Calculated properties

trigonal Au4Ga3Sn3 in P3m1, neutral Sn vacancy (site 3 of 3), supercell of 40 atoms; HSE06; electronic density of states near the Fermi level (within about 0.4 eV) 0.302 states/eV per atom
trigonal ordered Sc0.375Ga0.25Al0.375N in P3m1, Fe-for-Ga substitution (site 2 of 2), 1 of 6 replaced; PBEsol; computed widest gap in the density of states around E_F 0.745 eV; computed energy of the lowest unoccupied state relative to the highest occupied state 0.745 eV